Calculations on the reaction O-SiMe3* + [AlMe2(OiPr)]2 → O-Al2Me3(OiPr)2* + SiMe4 (inhibitor's displacement; following O-H* + SiMe3(NMe2) → O-SiMe3* + HNMe2; the grafted Si is bonded to one O of the surface) on α-cristobalite SiO2(101) with 4.9 single silanols per nm² (1.63 nm² cell) with r2SCAN+rVV10 (remark: not checked against measurements) yield an activation barrier (from the adsorbed state) of 2.96 eV, a transition-state energy (relative to the separated reactants) of 2.01 eV, a reverse barrier (from the adsorbed products) of 3.26 eV and an overall barrier (largest rise from any state to a later one, desorption included) of 2.96 eV.

Calculations on free-standing defect-free h-BN monolayer with one Ni adatom, at 4% biaxial tensile strain (adatom at its adsorption site, supercell with 72 sheet atoms) with r2SCAN+rVV10 yield a highest filled level relative to the vacuum (on the atom's side) of -4.32 eV and a lowest empty level relative to the vacuum (on the atom's side) of -2.64 eV.

With transition-state theory on r2SCAN+rVV10 with PBEsol's prefactor, we obtain for an isolated Mo adatom on Ru(0001) with 25% Ag in the top layer (remark: not checked against measurements; the slab's magnetism may be an artefact; the added element's arrangement is assumed; the prefactor is assumed, and may be tenfold off) a rate per path of exchange with a surface atom (25 °C) of 6.3e-24 s⁻¹, a rate per path of exchange with a surface atom (100 °C) of 9.5e-17 s⁻¹, a rate per path of exchange with a surface atom (250 °C) of 1.4e-08 s⁻¹ and a rate per path of exchange with a surface atom (400 °C) of 0.00049 s⁻¹.

Calculations on an antiparallel bilayer of InSe in AbbA CbbC stacking (stacking order: bottom → top, anions: uppercase) with HSE06 on r2SCAN+rVV10 geometries (remark: not checked against measurements) yield a valence band maximum relative to the vacuum above (at 0.15 of the way from Γ to K) of -6.143 eV, a share of the valence band maximum on layer 1 from the bottom of 50 %, a share of the valence band maximum on layer 2 from the bottom of 50 %, a conduction band minimum relative to the vacuum above (at Γ) of -4.293 eV, a share of the conduction band minimum on layer 1 from the bottom of 50 % and a share of the conduction band minimum on layer 2 from the bottom of 50 %.

Calculations on a free-standing 1.19 nm diameter [100] nanowire of cubic titanium nitride (#225) (50 atoms/cell, cell formula Ti₂₅N₂₅) with RPBE on rescaled r2SCAN geometries (remark: not checked against measurements) yield an excess energy over the bulk crystal (0 K) of 0.257 eV/atom and an excess energy per nominal surface area (0 K) of 1.27 J/m².

With scalar-relativistic r2SCAN, we obtain for an isolated pair of neutral K and Au atoms (lowest electronic state found, spin-unrestricted) a net number of unpaired spins (1.3 Å apart) of 0.00, a net number of unpaired spins (1.4 Å apart) of 0.00, a net number of unpaired spins (1.5 Å apart) of 0.00, a net number of unpaired spins (1.6 Å apart) of 0.00, a net number of unpaired spins (1.8 Å apart) of 0.00 and a net number of unpaired spins (2 Å apart) of 0.00.

Calculations on C on Si's site with added H near the interface of SiO2 on Si(001) (3.8 Å into the Si from interface 1) with r²SCAN (remark: one site in one model; this method missed its lab check) yield a C-H bond length (charge state 0) of 1.114 Å, a harmonic C-H stretch wavenumber (charge state 0) of 2702 cm-1, an anharmonic C-H stretch wavenumber (charge state 0) of 2427 cm-1, a harmonic C-D stretch wavenumber (charge state 0) of 1984 cm-1 and an anharmonic C-D stretch wavenumber (charge state 0) of 1842 cm-1.

With rev-vdW-DF2, we obtain for the TS geometry for migration of atomic hydrogen into Rh(111) (H coverage 1.8 atoms/nm², between the most stable subsurface sites at depths of up to 2.15 Å and 2.15–4.3 Å) a largest displacement of a host atom of 0.11 Å and a strain energy of the host lattice of 0.29 eV.

Calculations on the reaction SiH4(g) → SiH3* + H* (dissociative adsorption; SiH3 goes to the N atom and H to the Al atom) at two bonded surface atoms (bare Al and bare N) on clean AlN(101̄0) surface (1.23 nm² surface cell) with transition-state theory on RPBE//r2SCAN+rVV10 (remark: r2SCAN+rVV10 missed its lab check on barriers) yield a log10 of the rate of crossing the barrier in s⁻¹ (from the gas at 1 Torr, per free site, 1100 °C) of 2.3, a log10 of the rate of crossing the barrier in s⁻¹ (from the gas at 1 Torr, per free site, 1350 °C) of 2.4 and a log10 of the rate of crossing the barrier in s⁻¹ (from the gas at 1 Torr, per free site, 1600 °C) of 2.5.

With r2SCAN ΔSCF on r2SCAN+rVV10 geometries, we obtain for an O atom (in C2H5O2; bonded to H and C) of reacted acetic acid (turned into C2H5O2 (with H from the slab, on Si)) on Si(110), with one H on each top Si atom (coverage 0.80 per nm²) (remark: other products may be lower) a core-level O 1s binding energy (from the vacuum level of the adsorbate-free surface, calibrated to one measured line) of 537.60 eV.

With LDA, we obtain for the perovskite compound CaTiO₃ ((001) film clamped to the lattice of SrMoO3, space group Pmn21) (remark: not checked against measurements) a computed band gap of 2.86 eV.

With r2SCAN+rVV10, we obtain for Gd substituting for Al at the 180° domain wall on (112̄0) in wurtzite AlN (armchair-type inversion boundary, defect charge 0, wall area per defect 107 Å²) (remark: not checked against measurements) a binding energy to the wall (positive if they attract) of 0.037 eV and a size of its energy difference between the two domains of 0.000 eV.

Calculations on cyclo[C(CH2CH3)(SiCl3)CHCHCHCH] adsorbed on Ni/Si-terminated NiSi(010) (axes b < a < c) with rev-vdW-DF2 (remark: this method missed its lab check on binding energies) yield a harmonic free energy of adsorption at 10 Pa (200 °C) of -0.56 eV, a harmonic free energy of adsorption at 10 Pa (300 °C) of -0.24 eV and a harmonic free energy of adsorption at 10 Pa (400 °C) of 0.08 eV.

With r²SCAN, we obtain for cubic molybdenum (#229) (stretched along [100], otherwise unconstrained) a distance between the Mo-Mo neighbours that the load stretches most (at 12.5% tensile strain) of 3.545 Å and a distance between the Mo-Mo neighbours that the load stretches most (at 15% tensile strain) of 3.624 Å.

With binary-encounter-Bethe (BEB) theory on Hartree-Fock orbitals with an ωB97M-V threshold, we obtain for gaseous Ca(allyl) (name: (allyl)calcium) (remark: not checked against measurements) an electron-impact ionization rate coefficient (Maxwellian electrons, kT = 2 eV) of 5.1e-15 m³/s, an electron-impact ionization rate coefficient (Maxwellian electrons, kT = 3 eV) of 1.7e-14 m³/s, an electron-impact ionization rate coefficient (Maxwellian electrons, kT = 5 eV) of 5.1e-14 m³/s and an electron-impact ionization rate coefficient (Maxwellian electrons, kT = 10 eV) of 1.5e-13 m³/s.

With r2SCAN+rVV10, we obtain for the reaction Si-H + NH3 → Si-NH2 + H2 of one molecule with one Si-H bond in amorphous SiN:H containing 20 at.% hydrogen (modeled as Si₄₄N₆₂H₂₆) (at one 1.48 Å bond picked as typical, with the attacked Si bonded to H at 1.48, N at 1.71, N at 1.75 and N at 1.75 Å, and the leaving H to 1 Si, with the molecule beside it, before it reacts) (remark: the glass is a bond-switching model) a distance from the attacked Si to the leaving H of 1.48 Å, a distance from the attacked Si to the molecule's N of 3.52 Å, a distance from the molecule's N to the transferred H of 1.02 Å and a distance from the leaving H to the transferred H of 2.70 Å.